La2LuAlO6 (space group C2/m, No. 12), uniaxial strain ε = -0.8% along [001] by HSE06@PBE → theoretical band gap 5.97 eV
Co7Ge2Si2 (space group P3m1, No. 156), under biaxial strain of +2% in the (10-10) plane by LDA → density of states within about 0.4 eV of the Fermi level 1.095 states/eV per atom, spin polarisation near the Fermi level -11.57 %, largest spin moment on one atom 0.476 μB, energy relative to the unstrained cell 8.340 meV/atom, mean in-plane stress, positive in tension 5.941 GPa
Pb3ZrSn2O9 (space group Cmmm) by LDA (remark: doubtful) → hole mass (harmonic mean over directions) 1.713 m_e
AlB3N4 (space group Pm, No. 6), uniaxial strain ε = +1% along [100] by GLLB-SC → electron effective mass 0.77 electron masses